Computed values

[DFT-PBEsol] MgPd6Ga (P4/mmm, No. 123): density = 10.39 g/cm³, mean distance to the nearest neighbour = 2.719 Å, lattice constant a = 3.888 Å, lattice constant c = 7.742 Å, mean distance from the Pd site to its 12 nearest neighbours = 2.745 Å
[DFT-PBEsol] NiSi2 (Fm-3m), -0.75% biaxial strain in the (001) plane: calculated band gap = 0.00 eV
[DFT-PBEsol] CuScTe2 (I-42d, No. 122): formation energy = -0.57 eV/atom
[rVV10] MnFe2Co4Ni2 (P3m1) (remark: doubtful): density of states within about 0.2 eV of the Fermi level = 1.415 states/eV per atom, spin polarisation near the Fermi level = -29.85 %, largest spin moment on one atom = 2.108 μB